Computed values

At the r²SCAN+rVV10 level, a free-standing (100) film of 6 cation layers cut from monoclinic (P21/c) Hf0.5Zr0.5O2 (Hf and Zr in alternate planes, with 1 HF taken up on each face per 27 Å² cell) (remark: not checked against measurements) shows a mean bond length of OH bound to 2 cations (at the surface) of 2.11 Å and a mean Bader charge of OH bound to 2 cations (at the surface) of -0.64 e. According to r²SCAN+rVV10, a free-standing (010) slab of polar orthorhombic (Pca21) HfO2 with 6 cation layers (P ∥ c, 1 H2O(ads) per face, 26 Å² cell) (remark: not checked against measurements) has a mean bond length of OH bound to 2 cations (at the surface) of 2.09 Å and a mean Bader charge of OH bound to 2 cations (at the surface) of -0.66 e. According to r²SCAN+rVV10, a free-standing (010) slab of polar orthorhombic (Pca21) ZrO2 with 6 cation layers (P ∥ c, 1 HF(ads) per face, 27 Å² cell) (remark: not checked against measurements) has a mean bond length of OH bound to 2 cations (at the surface) of 2.12 Å and a mean Bader charge of OH bound to 2 cations (at the surface) of -0.65 e. According to r²SCAN+rVV10, a free-standing (101) film of 6 cation layers cut from rutile (P42/mnm) TiO2 (2×1 cell, with 7 H2O taken up on each face per 50 Å² cell) (remark: not checked against measurements; some molecules are loosely bound and turn easily; sensitive to the arrangement of H) has a mean bond length of OH bound to 2 cations (at the face with the lower vacuum level) of 2.00 Å, a mean Bader charge of OH bound to 2 cations (at the face with the lower vacuum level) of -0.61 e, a mean Bader charge of H2O bound to no cations (at the face with the lower vacuum level) of 0.01 e, a mean bond length of H2O bound to 1 cation (at the face with the lower vacuum level) of 2.14 Å and a mean Bader charge of H2O bound to 1 cation (at the face with the lower vacuum level) of 0.02 e.